DFT results

formula, symmetry, case, method, remark, result
chalcopyrite cadmium tin diphosphide, I4̄2d, "point defect Bi_P, 1 in 16", LAK, doubtful: it includes the strain energy of another functional's geometry, energy of substitution 1.14 eV
SrNiF6, R-3m, "(11-20) surface, 3.6 Å film", r²SCAN-L, doubtful: it includes the strain energy of another functional's geometry, specific surface energy 0.32 J m⁻²